[PBEsol] Ag2Zn2Fe(PO4)3 in Cc: magnetic moment per atom = 0.00 Bohr magnetons per atom
[an independent-particle absorption spectrum (r2SCAN, shifted to HSE06's gap)] Ga6S4Se4Te in Pmmn, No. 59: calculated absorption onset relative to the band gap = 0.44 eV, birefringence at 589 nm = 0.234, index of refraction at 589 nm = 2.61
[r2SCAN] AlHO in Cmmm, No. 65: density = 2.84 g/cm3, E_hull (compound itself excluded from the hull) = 98 meV atom⁻¹, atomisation energy per atom = 4.69 eV/atom
[r2SCAN] Hf7LuOs8 in Pm-3m, No. 221: magnetic moment per atom = 0.00 Bohr magnetons per atom
[r2SCAN] Ag2Al4BiHg2SbTe6 in Pmm2, No. 25: mean atomic volume = 31.8 Å3/atom
[r2SCAN] Cu4Si2SeS5 in P1: mean atomic volume = 18.0 Å3/atom
[r2SCAN] Dy6O12TiZn in Cm, No. 8 (remark: 4f moments left out): magnetic moment per atom = 0.00 Bohr magnetons per atom
[r2SCAN+U] CsCuO in Pnma, No. 62, (201)-oriented surface: surface formation energy = 0.34 J/m^2